We ran r²SCAN on a neutral chromium vacancy (V_Cr) in tetragonal Ni6CrSb (P4/mmm) (32-atom cell) (remark: doubtful: the cells may be in different spin or electronic states, so their differences needn't come from the stated change) and found that its average DOS within approximately ±0.4 eV of the Fermi level is 0.886 states/eV per atom, its electron spin polarization in an energy window around E_F is 2.12 % and its net μ_spin per cell is 16.15 μ_B.
We ran r²SCAN on a neutral gold-on-silver antisite defect (Au_Ag) in triclinic Ag2Au5 (P-1) (28-atom cell) and found that its average DOS within approximately ±0.4 eV of the Fermi level is 0.260 states/eV per atom.
We ran HSE on a neutral W vacancy (site 3 of 3) in W7Mo5 (Cmmm) (24-atom cell) and found that its average DOS within approximately ±0.4 eV of the Fermi level is 0.456 states/eV per atom.
When indium replacing antimony (In_Sb) in hexagonal Hf4SbAs2P (P-6m2) (1 in 4) is calculated with GGA-PBEsol, the average DOS within approximately ±0.4 eV of the Fermi level is 0.368 states/eV per atom.
When a neutral niobium vacancy (V_Nb) (site 1 of 3) in triclinic Nb5C2 (P-1) (28-atom cell) is calculated with GGA-PBEsol, the average DOS within approximately ±0.4 eV of the Fermi level is 0.697 states/eV per atom.
We ran HSE on tin replacing silicon (Sn_Si) (site 3 of 3) in orthorhombic PtIr3Y2Si4 (C222) (1 in 12) and found that its average DOS within approximately ±0.4 eV of the Fermi level is 0.320 states/eV per atom.
We ran HISS on a neutral Cu interstitial in MoSi2C3 (P63mc) (48-atom cell) and found that its average DOS within approximately ±0.4 eV of the Fermi level is 0.233 states/eV per atom.
We ran GGA-PBEsol on a neutral yttrium vacancy (V_Y) (4-fold site) in tetragonal AgY4 (I4/mmm) (25-atom cell) and found that its average DOS within approximately ±0.4 eV of the Fermi level is 1.366 states/eV per atom.
We ran r²SCAN on a neutral silver vacancy (V_Ag) (next to 8 Ag and 4 Al) in monoclinic AlAg3 (C2/c) (32-atom cell) and found that its average DOS within approximately ±0.4 eV of the Fermi level is 0.289 states/eV per atom.
When ScIr3B2 (P6/mmm) is calculated with HSE (remark: doubtful: the cell's symmetry or starting geometry may have kept it from a lower structure), the average DOS within approximately ±0.4 eV of the Fermi level is 0.176 states/eV per atom.
When Li substituting for Ge in Ti5Ge3 (P63/mcm) (16.7% Li) is calculated with LDA, the average DOS within approximately ±0.4 eV of the Fermi level is 0.929 states/eV per atom.
We ran GGA-PBEsol on In3Al2As5 (C2/m) and found that its average DOS within approximately ±0.4 eV of the Fermi level is 0.456 states/eV per atom.
We ran MS0 on cubic CoInSb (F-43m) and found that its average DOS within approximately ±0.4 eV of the Fermi level is 0.638 states/eV per atom.
When orthorhombic Ir4WV3 (Imm2) is calculated with HISS, the average DOS within approximately ±0.4 eV of the Fermi level is 0.199 states/eV per atom.
We ran HSE12s on triclinic Al3Ba2 (P-1) and found that its average DOS within approximately ±0.4 eV of the Fermi level is 0.512 states/eV per atom.
We ran r²SCAN on As substituting for Si (site 1 of 5) in VCo2NiSi5 (P3m1) (1 in 20) and found that its average DOS within approximately ±0.4 eV of the Fermi level is 0.238 states/eV per atom.
When monoclinic Ga2AuAg7Sb (Cm) is calculated with r²SCAN, the average DOS within approximately ±0.4 eV of the Fermi level is 0.294 states/eV per atom and the largest normal-mode wavenumber at the simulation cell's Brillouin-zone center is 148.5 cm-1.
We ran r²SCAN+SOC on silver replacing molybdenum (Ag_Mo) (site 2 of 3) in trigonal Mo3W2Nb2C7 (P3m1) (16.7% Ag) and found that its average DOS within approximately ±0.4 eV of the Fermi level is 0.333 states/eV per atom.
When a neutral scandium vacancy (V_Sc) in B1 ScP (32-atom cell) is calculated with LDA, the average DOS within approximately ±0.4 eV of the Fermi level is 0.248 states/eV per atom.
We ran BEEF-vdW on a neutral H interstitial in Ta2V3Sn (P63/mmc) (36-atom cell) and found that its average DOS within approximately ±0.4 eV of the Fermi level is 1.062 states/eV per atom.
When a neutral silicon-on-gallium antisite defect (Si_Ga) (4-fold site) in tetragonal Ga3Au4La2Si (P-4m2) (30-atom cell) is calculated with HSE, the average DOS within approximately ±0.4 eV of the Fermi level is 0.396 states/eV per atom.
We ran GGA-PBEsol on a neutral lutetium vacancy (V_Lu) in C15 Rh2Lu (24-atom cell) and found that its average DOS within approximately ±0.4 eV of the Fermi level is 0.802 states/eV per atom.
When tetragonal Ni9PdPt2 (P4/mmm) is calculated with BEEF-vdW, the average DOS within approximately ±0.4 eV of the Fermi level is 1.456 states/eV per atom, the electron spin polarization in an energy window around E_F is -60.65 % and the maximum atom-resolved spin moment is 0.720 μ_B.
When a neutral tungsten-on-tantalum antisite defect (W_Ta) (site 2 of 3) in orthorhombic W3NbTa2 (Cmmm) (36-atom cell) is calculated with GGA-PBEsol, the average DOS within approximately ±0.4 eV of the Fermi level is 0.651 states/eV per atom.